Computed values

When Rb2TiBrCl5 (I4mm) is calculated with DFT-r2SCAN, the bulk modulus is 15 GPa.
We ran AM05 on the point defect Ta_{Nb} (site 1 of 2) in Nb2WMo4 (R3m) (1/8 substitution) (remark: doubtful: it includes the strain energy of another functional's geometry) and found that its ΔE_sub is -0.13 eV.
When the point defect Cd_{Zn} (site 2 of 2) in Zr4NiZn3 (P4/mmm) (1/12 substitution) is calculated with DFT-PBEsol, the near-Fermi-level density of states (DOS, window half-width ≈ 0.4 eV) is 0.806 states/eV per atom.
We ran r²SCAN+D3(BJ)-ATM on ZrAu3 (Pmmn) and found that its near-Fermi-level density of states (DOS, window half-width ≈ 0.4 eV) is 0.439 states/eV per atom.
We ran DFT-r2SCAN on Cu3BiSe4 (Pmn21) and found that its heat of formation is -0.22 eV atom⁻¹.
When the Zr5Al3(1 0 1) surface (I4/mcm) (12.0 Å thick film) is calculated with MS-PBEl, the near-Fermi-level density of states (DOS, window half-width ≈ 0.2 eV) is 1.205 states/eV per atom.
We ran DFT-HSE06 on bismuth oxyselenide (I4/mmm) and found that its computed maximum bandgap in the neighbourhood of the Fermi energy is 1.089 eV and its computed HOMO-LUMO gap is 1.089 eV.
We ran r²SCAN+rVV10 on the LiZrRhSn(1 1 0) surface (F-43m) (9.0 Å thick film) (remark: doubtful: it includes the strain energy of another functional's geometry) and found that its surface energy σ is 1.84 J/m^2.
When the VMoTaO6(0 0 1) surface (P-421m) (17.1 Å thick film) is calculated with HSE12 (remark: doubtful), the computed lowest direct bandgap is 0.708 eV.
We ran DFT-PBEsol on the point defect Ga_{Mg}× in Mg6Ga5N (R-3c) (supercell of 24 atoms) and found that its near-Fermi-level density of states (DOS, window half-width ≈ 0.4 eV) is 0.301 states/eV per atom.
When the Sc3NiC4(1 0 0) surface (Immm) (5.1 Å thick film) is calculated with DFT-r2SCAN, the average distance from each atom to its closest neighbor is 1.820 Å, the z_max − z_min of the slab's atomic positions is 3.340 Å and the shortest interatomic distance d_min is 1.340 Å.
When ordered Sc0.2In0.4Al0.2Ga0.2N (Cm) is calculated with RPA@r²SCAN, the alloy formation enthalpy from the Cm parent compounds ScIn2Ga2N5 and ScIn2Al2N5 is 1.002 meV per atom.